crystal, system, theory, remark, "vertical defect level above the valence band edge of amorphous InGaZnO₄, charge state -1 to 0 [eV]", energy gained by relaxing the defect in charge state 0 from the geometry of charge state -1 [eV], configuration-coordinate difference ΔQ between the 0 and -1 charge states [amu^½ Å]
H interstitial near the amorphous Al₂O₃/amorphous InGaZnO₄ interface, "host a-InGaZnO₄, depth from interface 1: 4.5 Å, bonded neighbors: 1 O at q = +1, 1 Ga at q = -1", HSE06, "one site in one model; a metastable level; the glass itself may hold the carrier; the H stays a proton, with its electrons on the stack's own atoms; this method missed its lab check; includes rebonding", 0.08, 2.13, 13.1